With r2SCAN molecular dynamics, we obtain for the recoil ejection of O from the surface of initially bare Ru(0001), then modified (added O: 5.3 per nm²) (kick along the outward normal to the O atom, which has 3 O-Ru bonds to the surface and is outermost, 0.76 nm² cell at 0 K, one trajectory after a recoil of 5.67 eV) a rise of the O (at 6.82 fs) of 0.53 Å, a rise of the O (at 15.82 fs) of 1.06 Å, a rise of the O (at 29.09 fs) of 1.58 Å, a rise of the O (at 43.62 fs) of 2.01 Å and a rise of the O (at 64.62 fs) of 2.51 Å.
With r2SCAN molecular dynamics, we obtain for the recoil ejection of O from the surface of bare bixbyite In2O3(111) (O recoil of 7.03 eV, one trajectory, polar 25° from the outward normal, azimuth random among open directions, O outermost with 3 bonds to surface In atoms, 1.78 nm² cell, 0 K) a rise of the O (at 7.05 fs) of 0.57 Å, a rise of the O (at 14.23 fs) of 1.04 Å, a rise of the O (at 25.15 fs) of 1.56 Å, a rise of the O (at 38.99 fs) of 2.05 Å and a rise of the O (at 58.45 fs) of 2.54 Å.